DFT results

PBEsol on HSE06 geometries gives the S-W pair (S_O–W_Hf) in m-hafnium(IV) oxide (charge 0, spin 1, on the O site with 3 Hf at a mean 2.08 Å, about C1 symmetry, nucleus: S with 1 W at 2.28 Å and 2 Hf at 2.39 to 2.53 Å, part of the defect, 2.28 Å from the atom with the most spin) (remark: the isotropic part lacks core polarization) a ³³S hfcc a_iso of -3.81 MHz and an anisotropic ³³S hyperfine parameter b (A∥ = a + 2b) of -1.43 MHz.
DD-PBE0 on HSE06 geometries gives the Ga-S pair (Ga_Si–S_O) in low quartz (silicon(IV) oxide) (charge +2, spin 1/2, about C1 symmetry, nucleus: S with 1 O at 1.58 Å and 1 Si at 2.35 Å, part of the defect and with the most spin) (remark: the isotropic part lacks core polarization) a ³³S hfcc a_iso of 50.4 MHz and an anisotropic ³³S hyperfine parameter b (A∥ = a + 2b) of 83.2 MHz.